Formula; Functional; Remark; Shortest O-Cu distance (adsorbate O, surface Cu) [Å]; Shortest C-Cu distance (adsorbate C, surface Cu) [Å]; Shortest Si-Cu distance (adsorbate Si, surface Cu) [Å]; Maximum O–C bond distance in the adsorbate [Å]; Longest carbon-carbon bond length in the adsorbate [Å]; Intra-adsorbate O–Si bond length [Å]
SiOC(CF₃)(CHC(CF₃)(O)) adsorbed on the Cu (111) facet; rev-vdW-DF2; some starts fell apart, so it may be short-lived; 2.10; 2.10; 2.22; 1.36; 1.54; 1.69